rev-vdW-DF2//r2SCAN+rVV10 run on α-cristobalite SiO2(101) with 2.4 OSiMe3 and 2.4 OH per nm², etch step (*O)Si(CH3)3 + COF2(g) → (*O)SiF(CH3)2 + CH3(COF)(g) (COF2 replacing CH3), 1.63 nm² cell (remark: not checked against measurements) finished: pre-reaction adsorption energy, negative for a bound state = -0.26 eV, ΔE (separated reactants → separated products) = -1.89 eV, lowest reaction energy found among the sites, separated reactants to separated products = -2.23 eV, energy of the adsorbed product state with respect to the separated reactants = -2.46 eV
RPBE//r2SCAN+rVV10 run on dimerized Si(100)-(2×1) with one terminal Si-Cl bond per dimer atom, etch step (*Si)2(*SiCl)Si• + CH2F2(g) → (*Si)2(*SiCl)SiF + CH2F(g) (the dangling bond taking F from CH2F2), 1.18 nm² cell (remark: not checked against measurements) finished: pre-reaction adsorption energy (negative = favorable) = 0.09 eV, ΔE_rxn with reactants and products at infinite separation = -0.42 eV, energy change on forming the adsorbed products from the separated reactants = -0.35 eV, desorption energy of the gas-phase product = -0.07 eV